DFT results

ClCsOTl2 (space group P4/mbm)
functional: r2SCAN
density of states within about 0.4 eV of the Fermi level: 0.106 states/eV per atom